Calculated properties

A Zn atom (neighbours O at 1.92, 1.94 and 2.22 Å; H at 1.62 Å; nearest metal Ga at 3.29 Å; 1.62 Å from the defect) at interstitial H (charge -1; as H on metal; nearest metals Zn at 1.6 Å, Ga at 1.8 Å, In at 3.0 Å, In at 3.2 Å and Zn at 3.3 Å) in amorphous InGaZnO_x (In/Ga/Zn molar ratio 2/1/1) was studied in LAK on r2SCAN geometries (remark: such values missed their lab check; a learned potential made the glass; usually not the lowest form at this charge), where its zinc-67 quadrupolar coupling C_Q equals 31.4 MHz and its EFG asymmetry parameter η equals 0.49. Within r²SCAN, interfacial O at coincident Cu(111)/Ru(0001) (one impurity atom per 0.72 nm², near-coincidence match of 13:12 surface cells, in-plane rotation 16.1°, misfit accommodated by straining the ruthenium -2.7% and -2.7%) (remark: not checked against measurements; an idealized interface, with no sites tried inside the Ru; the conductor would break within itself first) is found to have a free-surface segregation energy from an interstitial site in bulk Cu (negative if bound) (solute on the Ru fracture surface) of -3.00 eV. Within optB88-vdW//rev-vdW-DF2, the elementary step CH2OH* + * → CHOH* + H* on Al3Ti(110) with Al termination (remark: not checked against measurements) is found to have an energy of reaction with all species adsorbed separately of 0.71 eV. Within r2SCAN+rVV10//rev-vdW-DF2, HCOOH* dissociation to CHOH* + O* on F/Ir(111) with 11.6 F atoms/nm² (slab cell with a surface area of 1.03 nm²) (remark: the same calculation in rev-vdW-DF2 missed its lab check on clean surfaces' barriers; any barrier to entering the layer is left out) is found to have an ETS − E(gas-phase reactant) of -0.16 eV. Within r2SCAN+rVV10 on r2SCAN geometries, decohesion at a (111) layer of interstitial hydrogen atoms in Cu (Fm-3m) (hydrogen sheet concentration 36.17/nm², equivalent to 2 in each primitive planar cell, neutral supercell, split at an interlayer distance of 2.06 Å) (remark: the guests by themselves already part the crystal) is found to have a change in relaxed work of separation per H atom (bulk-to-surface segregation energy, negative if embrittling) of -0.57 eV and a relaxed (W_sep − W_sep,pure)/W_sep,pure of -88.3 %. The reaction [C2H3O2]* + Mo(PhEt)2 → [C2H3O2]Mo(PhEt)* + PhEt (Mo(PhEt)2 = bis(ethylbenzene)molybdenum) at a full inhibitor layer of acetic acid (bound by AcOH → C2H3O2* + ½ H2; 7.4 per nm²), less one molecule per cell, on W (110), bare (1.48 nm² surface unit cell, gas-phase pressure of 10 Pa) was studied in transition-state theory on optB88-vdW//r2SCAN+rVV10 (remark: not checked against measurements; from a constrained structure, not a true saddle; the top may be a constrained point on the way into the layer; the true top may be higher; with estimated vibrations), where its log10 of the net rate per site in s⁻¹ at 150 °C, ignoring competing reactions equals -31.5, its log10 of the net rate per site in s⁻¹ at 250 °C, ignoring competing reactions equals -26.0 and its log10 of the net rate per site in s⁻¹ at 350 °C, ignoring competing reactions equals -22.3. An O atom (bonded to 3 In and 1 Zn at 1.95 to 2.47 Å) in amorphous InGaZnO_x (In/Ga/Zn molar ratio 3/1/1) (defect-free, melt-quenched sample 1) was studied in LAK on r2SCAN geometries (remark: such values missed their lab check; a learned potential made the glass), where its electric quadrupole coupling constant C_Q of the O-17 nucleus equals 2.00 MHz. an adlayer of atomic Mo on Si-terminated Mo5Si3(110) (1.01 nm² cell) was studied in r2SCAN+rVV10//rev-vdW-DF2 (remark: not checked against measurements), where its ΔEf per adsorbate at 1.0 nm^-2 vs. Mo(s), mean equals 1.60 eV, its ΔEf per adsorbate at 14.9 nm^-2 vs. Mo(s), mean equals 0.58 eV and its ΔEf per adsorbate at 17.9 nm^-2 vs. Mo(s), mean equals 0.77 eV. Within ωB97M-V//ωB97X-D3(BJ), the gas-phase dissociative ionization e⁻ + GaMe2(CH2Ph) → GaMe2 + CH2Ph⁺ + 2 e⁻ (remark: not checked against measurements) is found to have a thermochemical threshold at 0 K of 9.90 eV. the gas-phase dissociative electron attachment e⁻ + SnMeBr3 → SnMeBr2⁻ + Br was studied in ωB97M-V//ωB97X-D3(BJ) (remark: not checked against measurements), where its thermochemical threshold at 0 K equals -0.05 eV. Pt3Ge (I4/mcm) (r2SCAN structure) was studied in PBEsol + Boltzmann transport with a constant relaxation time (remark: the same calculation in r2SCAN missed its lab check on Hall coefficients for a constant mean free path; the lattice has imaginary phonons at 295 K in one or more functionals), where its ordinary Hall coefficient for B ∥ a and ωcτ ≪ 1 at 295 K (RH < 0 for electrons) equals 4.62 ×10⁻¹⁰ m³/C, its 295 K low-field ordinary Hall coefficient (B along c, electrons negative, holes positive) equals -25.3 ×10⁻¹⁰ m³/C and its ordinary RH at 295 K (low-field limit, directional average, negative if electron-like) equals -5.35 ×10⁻¹⁰ m³/C. the gas-phase reaction HfCpCl3 + Si(OH)3(Si(OH)3) → Hf(Si(OH)3)CpCl2 + SiCl(OH)3 (second reactant: a molecular model of an oxygen vacancy, which is an Si-Si bond; surface modeled: silica) was studied in ωB97M-V//ωB97X-D3(BJ) (remark: not checked against measurements), where its ΔHr(T = 298 K) equals 71.6 kJ mol⁻¹, its reaction free energy ΔG at 100 °C and 1 bar equals 71.4 kJ mol⁻¹, its reaction free energy ΔG at 200 °C and 1 bar equals 71.8 kJ mol⁻¹, its reaction free energy ΔG at 300 °C and 1 bar equals 72.3 kJ mol⁻¹ and its reaction free energy ΔG at 400 °C and 1 bar equals 72.8 kJ mol⁻¹.